Computed values

Task: estimate the mBEEF result for Al3AuPt2Zr3 (P31m).
Answer: density of states within about 0.4 eV of the Fermi level 0.504 states/eV per atom